## triclinic Bi5Sb3O14 [P-1]
PBEsol results
remark: doubtful: the cell and its end members may not have kept one structure
ΔE_mix vs. P-1 Bi4O7 and P-1 Sb4O7: -36.96 meV/atom

## monoclinic Si5C7 [Pm], As_Si (site 5 of 5), 1 in 20
HSE06 results
calculated largest energy gap near the Fermi level: 1.186 eV
calculated energy of the lowest unoccupied state relative to the highest occupied state: 0.000 eV

## tetragonal Au2Ag2SnBi [I4mm], (100) slab, 8.3 Å film
SG4 results
remark: doubtful: it includes the strain energy of another functional's geometry
surface energy per unit area: 0.9 J m⁻²

## orthorhombic ordered Ba1.5Sr0.5Si3 [Amm2]
PBEsol results
remark: doubtful: the cell and its end members may not have kept one structure
ΔE_mix vs. Cmcm Sr2Si3 and Cmcm Ba2Si3: 0.458 meV/atom

## tetragonal Rh4Pt5Zn [P4/mmm]
HSE06 results
D(E) averaged from about 0.2 eV below to about 0.2 eV above E_F: 0.892 states/eV per atom

## tetragonal Si4CGe3 [I-42m], (100) slab, 10.5 Å film
r2SCAN results
mean nearest-neighbor separation: 2.128 Å
geometric slab thickness excluding atomic radii: 8.795 Å
minimum atomic pair distance r_min: 1.927 Å

## KBrF6 [R-3m], Cs substituting for K, 1 in 8
r2SCAN+D3(BJ) results
calculated largest energy gap near the Fermi level: 4.109 eV
calculated energy of the lowest unoccupied state relative to the highest occupied state: 4.109 eV

## monoclinic lanthanum orthoniobate
HSE06 results
minimum atomic pair distance r_min: 1.840 Å

## Ag5Cu [Amm2]
r2SCAN results
lattice constant a: 4.682 Å
unit-cell edge length b: 2.838 Å
cell length c: 14.83 Å

## orthorhombic Sr5In3 [Fmmm], Sn_In (site 1 of 3), 1 in 12
r2SCAN results
lattice constant a: 12.44 Å
unit-cell edge length b: 12.45 Å
cell length c: 16.34 Å
average distance from the dopant site to its 10 nearest neighbors: 3.735 Å
change in average atomic volume: -0.515 %

## tetragonal RuCuAl4 [P4/mmm], neutral Cu_Ru, 24-atom cell, from the pure elements
r2SCAN results
defect formation energy: 0.3 eV

## orthorhombic FePt2Ni5 [Cmmm], neutral v_Ni (site 3 of 3), 32-atom cell, from the pure elements
PET-OMat-S (machine-learned potential) results
defect formation energy: 1.1 eV

## CaYPd6 [P4/mmm], neutral Y vacancy, 32-atom cell, from the pure elements
PET-OMAD-S (machine-learned potential) results
defect formation energy: 5.5 eV

## tetragonal MgTi2Mo [P4/mmm], (110) slab, 4.5 Å film
optPBE-vdW results
surface energy per unit area: 1.7 J m⁻²

## tetragonal MgLa2Cu4Si3 [P-4m2], In_Mg, 1 in 4
PET-OMat-S (machine-learned potential) results
substitution energy E_sub: -0.1 eV

## Pt7Ni2, (11-20) film, about 7 Å thick ({211} on the underlying cubic axes)
HSEsol results
remark: doubtful
work function: 5.5 eV

## HfIrSb [P-42m]
r2SCAN results
formation energy from the elements: -0.8 eV per atom

## monoclinic ordered ZnTe0.375Se0.625 [Cm]
rVV10 results
bulk modulus B: 28 GPa

## MgTe2 [Pnnm], (010) surface, 14.1 Å film
HSE06 results
calculated E_gap: 1.4 eV

## AlSCl [P21/m]
r2SCAN+D3(BJ) results
calculated largest energy gap near the Fermi level: 4.370 eV
calculated energy of the lowest unoccupied state relative to the highest occupied state: 4.370 eV

## Lu2Te3 [R-3], (11-20) surface, 11.0 Å film
optB88-vdW results
remark: doubtful: it includes the strain energy of another functional's geometry
surface energy per unit area: 0.7 J m⁻²

## cubic WPt12 [Im-3]
EAM (force field) results
bulk modulus B: 225 GPa

## tetragonal Zr5AlPb2 [I4/mcm]
MACE-MPA-0 (machine-learned potential) results
elastic constant C44: 37.27 GPa
Poisson's ratio (Voigt–Reuss–Hill average): 0.295
longitudinal wave speed c_L in a polycrystal: 4.415 km s⁻¹
aggregate shear-wave velocity V_S: 2.381 km s⁻¹
Debye temperature derived from elastic moduli: 279.8 K

## tetragonal chromium monoboride
r2SCAN results
D(E) averaged from about 0.2 eV below to about 0.2 eV above E_F: 0.486 states/eV per atom

## hexagonal ScZr2Zn6 [P6/mmm]
r2SCAN+rVV10 results
mean atomic volume: 17 Å³ per atom

## trigonal Ta5VC3 [P3m1]
r2SCAN+SOC results
D(E) averaged from about 0.4 eV below to about 0.4 eV above E_F: 0.284 states/eV per atom

## orthorhombic vanadium trifluoride [Pnma], (001) slab, 7.8 Å film
r2SCAN+rVV10 results
net magnetization: 0.5 Bohr magnetons per atom

## orthorhombic Cs2CaClI3 [Immm]
SG4 results
remark: doubtful: it includes the strain energy of another functional's geometry
formation energy from the elements: -1.8 eV per atom

## tetragonal Mo4AlS8 [I-4m2], (001) slab, 9.7 Å film
r2SCAN+D3(BJ) results
net magnetization: 0.1 Bohr magnetons per atom

## B2 NiMn, In_Ni, 1 in 16
r2SCAN+rVV10 results
D(E) averaged from about 0.4 eV below to about 0.4 eV above E_F: 0.489 states/eV per atom
spin polarization ratio near the Fermi energy: -36.31 %
maximum spin magnetic moment on a single atom: 3.903 Bohr magnetons

## rhombohedral MgPt2Zn2Ga2 [R-3m], (11-20) slab, 4.3 Å film
r2SCAN+D3(BJ)-ATM results
calculated E_gap: 0.0 eV

## rhombohedral AgMnSe2 [R3m], (11-20) slab, 3.7 Å film
HISS results
remark: not the ground state
maximum spin magnetic moment on a single atom: 4.114 Bohr magnetons